First-principles data

amorphous oxide with a metal composition of In:Ga:Zn = 4:2:3, O atom (bonded to 2 In and 2 Ga; to 2 In and 1 Ga without the defect; 3.50 Å from the defect) at an O vacancy holding one H (charge -1; as H on metal; the missing O was bonded to 1 In, 1 Ga and 1 Zn; nearest metals Ga at 1.4 Å, In at 1.8 Å, Zn at 2.2 Å, In at 3.2 Å and Zn at 3.3 Å) by DFT (r2SCAN) (remark: not checked against measurements; a learned potential made the glass; it may ionize in a larger cell; metals trap two of the electrons, and in HSE06 such forms are almost never as stable as charge +1; without the cell's charged background, about 0.2 eV higher per unit of positive charge; with the core hole its sign may differ) → initial-state O 1s binding energy relative to the average for oxygen in the defect-free film -0.12 eV, initial-state O 1s core-level shift (CLS) from the same atom's binding energy in the pristine structure -0.18 eV
amorphous InGaZnO₄ with a low mass density of 5.24 g cm⁻³, O atom (bonded to 3 In and 1 Ga; 3.53 Å from the defect) at interstitial H (charge +1; as a hydroxyl; nearest metals Ga at 2.5 Å, Zn at 2.7 Å, In at 2.9 Å, Ga at 3.0 Å and In at 3.0 Å) by DFT (r2SCAN) (remark: not checked against measurements; a learned potential made the glass; without the cell's charged background, about 0.2 eV higher per unit of positive charge; with the core hole its sign may differ) → initial-state O 1s binding energy relative to the average for oxygen in the defect-free film 0.74 eV, initial-state O 1s core-level shift (CLS) from the same atom's binding energy in the pristine structure 0.20 eV